Calculated properties

densified a-SiO2, one triplet O2 molecule, at the minimum-energy site of one simulation cell, centre 2.8 Å from the closest atom of the guest-free glass, closest contact O···O = 2.69 Å by PBE0-D3(BJ) on r²SCAN+rVV10 geometries (remark: not checked against measurements; the glass is a bond-switching model; the search can miss sites where the gas takes an electron or reacts) => solution energy (from the free gas, negative if bound) 0.07 eV
amorphous SiBCN with 8% H (modelled as Si28B24N54C8H10), one H2 molecule, at one cell's lowest site, centred 2.82 Å from the nearest atom of the undisturbed glass, closest contact H to H 2.68 Å by r²SCAN on r²SCAN+rVV10 geometries (remark: not checked against measurements; the glass is a bond-switching model; for the intact gas, which may also react with the glass) => solution energy (from the free gas, negative if bound) -0.07 eV
amorphous Ga2O3, one H2O molecule, at one cell's lowest site, centred 2.24 Å from the nearest atom of the undisturbed glass, closest contact H to O 1.45 Å by r²SCAN on r²SCAN+rVV10 geometries (remark: not checked against measurements; a learned potential made the glass; bonds of the glass change; for the intact gas, which may also react with the glass; a lower site may be missing) => solution energy (from the free gas, negative if bound) -0.23 eV
organosilica glass (SiCOH) with equimolar CH3 and Si (model composition Si22C22O33H66), one HCl molecule, site of lowest insertion energy in one supercell, nearest atom of the unperturbed glass 2.17 Å from its center, tightest contact H–O 1.88 Å by r²SCAN+rVV10 (remark: not checked against measurements; the glass is a bond-switching model) => solution energy (from the free gas, negative if bound) -0.35 eV, zero-point correction to the solution energy 0.06 eV
an extra Ir atom in amorphous Mo2C, relaxed from the largest voids, mean over sites by PBEsol on r²SCAN geometries (remark: not checked against measurements; a learned potential made the glass) => solution energy (against bulk Ir) 0.76 eV
titanium nitride (Ti2N) [P42/mnm, No. 136], fluorine in an interstitial position (F_i), lowest-energy site, F coordinated by 6 Ti and 2 N, relative to gas-phase F2 by PBEsol on rescaled r²SCAN geometries (remark: not checked against measurements) => solution energy (without zero-point energy) -2.50 eV, solution energy (with zero-point energy from r2SCAN) -2.48 eV
Si32P4O74 supercell representing PSG with Si/P = 8, one NH3 molecule, site of lowest insertion energy in one supercell, nearest atom of the unperturbed glass 2.41 Å from its center, tightest contact H–O 1.80 Å by PBE0-D3(BJ) on r²SCAN+rVV10 geometries (remark: not checked against measurements; the glass is a bond-switching model) => solution energy (from the free gas, negative if bound) -0.68 eV
organosilicate glass (SiCOH) with one methyl group to three Si (modelled as Si30C10O55H30), one Ne atom, at one cell's lowest site, centred 2.41 Å from the nearest atom of the undisturbed glass, closest contact Ne to H 2.53 Å by r²SCAN on r²SCAN+rVV10 geometries (remark: not checked against measurements; the glass is a bond-switching model) => solution energy (from the free gas, negative if bound) -0.06 eV
intermetallic NiAl [Pm-3m, No. 221], Cl trapped at a vacancy of Ni, Cl neighbouring 8 Al and 6 Ni, vacancy creation included, Cl from HCl precursor giving off H2, Ni removed to its elemental phase by DFT (r2SCAN) (remark: not checked against measurements) => solution energy (without zero-point energy) 4.74 eV, solution energy (with zero-point energy) 4.71 eV
Na atom dissolved interstitially in amorphous MgAl2O4, charge state +1, EF at midgap, averaged over the lowest-energy site of each cell by r²SCAN+rVV10 on r²SCAN geometries (remark: not checked against measurements; a learned potential made the glass) => solution energy (against bulk Na) -1.71 eV, solution energy (against a free Na atom) -2.84 eV
an extra Li atom in borophosphosilicate glass with three B and two P to 14 Si, charge +1, Fermi level at mid-gap, mean over cells' lowest sites by DD-PBE0 on r²SCAN geometries (remark: not checked against measurements; the glass is a bond-switching model) => solution energy (against a free Li atom) -4.71 eV
amorphous phase of Al2O3, one H2O molecule, site of lowest insertion energy in one supercell, nearest atom of the unperturbed glass 2 Å from its center, tightest contact H–O 1.42 Å by PBE0-D3(BJ) on r²SCAN+rVV10 geometries (remark: not checked against measurements; a learned potential made the glass; for the intact gas, which may also react with the glass) => solution energy (from the free gas, negative if bound) -0.91 eV
Al atom dissolved interstitially in amorphous Sc2O3, charge state +1, EF at midgap, averaged over the lowest-energy site of each cell by HSE06 on r²SCAN geometries (remark: not checked against measurements; a learned potential made the glass; charge or spin leaves the guest in some cells; an electronic state is unsure; the glass settled further in some cells) => solution energy (against a free Al atom) -4.50 eV
WSi2 [I4/mmm], Au on Si's site by optB86b-vdW on r²SCAN geometries (remark: not checked against measurements; may not be converged with the cell's size) => solution energy (against bulk Au and bulk Si) 2.38 eV
ruthenium silicide (RuSi) [Pm-3m, No. 221], Cl trapped at a vacancy of Si, 8 Ru and 6 Si around the Cl atom, energy to form the vacancy counted, Cl2 gas as the Cl source, removed Si placed in a pure Si reservoir by DFT (r2SCAN) (remark: not checked against measurements) => solution energy (without zero-point energy) 4.15 eV, solution energy (with zero-point energy) 4.17 eV
Ta [P42/mnm, No. 136], ruthenium in an interstitial position (Ru_i) by PBEsol on r²SCAN geometries (remark: not checked against measurements) => solution energy (against bulk Ru) 2.13 eV
Rh atom dissolved interstitially in amorphous Al2O3, in the 0 charge state, mean over the most stable site of each cell by DFT (r2SCAN) (remark: not checked against measurements; a learned potential made the glass) => solution energy (against bulk Rh) 3.19 eV, solution energy (against a free Rh atom) -2.21 eV
Ir [Fm-3m, No. 225], bromine in an interstitial position (Br_i), most favorable position, Br 4-fold coordinated by Ir, with respect to Br in gaseous Br2 by DFT (r2SCAN) (remark: not checked against measurements; the small cell strains the interstitial, raising its energy) => solution energy (without zero-point energy) 11.02 eV, solution energy (with zero-point energy) 11.08 eV
7 at.% F-doped silica glass (SiOF) modeled as Si36F8O68, one Xe atom, site of lowest insertion energy in one supercell, nearest atom of the unperturbed glass 2.98 Å from its center, tightest contact Xe–F 3.19 Å by PBE0-D3(BJ) on r²SCAN+rVV10 geometries (remark: not checked against measurements; the glass is a bond-switching model) => solution energy (from the free gas, negative if bound) -0.22 eV
Co interstitial in a-SiOCN with 11% H, charge state +2, EF at midgap, averaged over the lowest-energy site of each cell by HSE06 on r²SCAN geometries (remark: not checked against measurements; the glass is a bond-switching model) => solution energy (against a free Co atom) -0.40 eV
nickel silicide (NiSi) [Pnma, No. 62], iron replacing nickel (FeNi) by DFT (r2SCAN) (remark: not checked against measurements) => solution energy (against bulk Fe and bulk Ni) 0.55 eV
intermetallic Ni3Al [Pm-3m, No. 221], C trapped at a vacancy of Al, C coordinated by 6 Ni, vacancy formation energy included, C from CH4 releasing H2, removed Al referenced to elemental Al by DFT (r2SCAN) (remark: not checked against measurements; run without spin, though r2SCAN would give the crystal moments) => solution energy (without zero-point energy) 4.64 eV, solution energy (with zero-point energy) 4.10 eV
La atom dissolved interstitially in amorphous Ta50Si20N30, largest interstitial voids as initial sites, relaxed, arithmetic mean over sites by RPBE on r²SCAN geometries (remark: not checked against measurements; a learned potential made the glass) => solution energy (against bulk La) 0.74 eV
molybdenum carbide (Mo2C) [Pbcn, No. 60], copper replacing carbon (CuC) by PBEsol on r²SCAN geometries (remark: not checked against measurements) => solution energy (against bulk Cu and diamond) 4.70 eV
molybdenum silicide (MoSi2) [I4/mmm, No. 139], silver replacing silicon (AgSi) by DFT (r2SCAN) (remark: not checked against measurements; may not be converged with the cell's size) => solution energy (against bulk Ag and bulk Si) 3.01 eV
nickel silicide (Ni3Si) [Pm-3m, No. 221], N trapped at a vacancy of Ni, N adjacent to 5 Ni, relative to the vacancy-free host and N2 gas, pure Ni as reservoir for the removed Ni by r²SCAN+rVV10 on rescaled r²SCAN geometries (remark: not checked against measurements) => solution energy (without zero-point energy) 2.66 eV, solution energy (with zero-point energy from r2SCAN) 2.71 eV
an extra Mg atom in fluorosilicate glass (SiOF) with 7% F, charge 0, mean over cells' lowest sites by DFT (r2SCAN) (remark: not checked against measurements; the glass is a bond-switching model) => solution energy (against bulk Mg) 0.81 eV, solution energy (against a free Mg atom) -0.90 eV
an extra Ga atom in amorphous Si2N2O, charge +2, Fermi level at mid-gap, mean over cells' lowest sites by r²SCAN+rVV10 on r²SCAN geometries (remark: not checked against measurements; a learned potential made the glass; the guest binds to a flaw of the glass in some cells; the glass settled further in some cells) => solution energy (against bulk Ga) 3.32 eV, solution energy (against a free Ga atom) 0.28 eV
Sn atom dissolved interstitially in amorphous SiO2, in the 0 charge state, mean over the most stable site of each cell by r²SCAN+rVV10 on r²SCAN geometries (remark: not checked against measurements; a learned potential made the glass) => solution energy (against bulk Sn) 2.38 eV, solution energy (against a free Sn atom) -1.01 eV
tungsten carbide (WC) [P-6m2, No. 187], silicon replacing carbon (SiC) by RPBE on r²SCAN geometries (remark: not checked against measurements) => solution energy (against bulk Si and diamond) 3.41 eV
Ru atom dissolved interstitially in amorphous Ga2O3, charge state -1, EF at midgap, averaged over the lowest-energy site of each cell by HSE06 on r²SCAN geometries (remark: not checked against measurements; a learned potential made the glass; charge or spin leaves the guest in some cells; an electronic state is unsure) => solution energy (against a free Ru atom) -0.81 eV
PtAl2 [Fm-3m], O trapped at a vacancy of Pt, O next to 3 Al, including the vacancy's formation, O taken from H2O with release of H2, removed Pt referred to the pure element by PBEsol on rescaled r²SCAN geometries (remark: not checked against measurements) => solution energy (without zero-point energy) 2.35 eV, solution energy (with zero-point energy from r2SCAN) 2.12 eV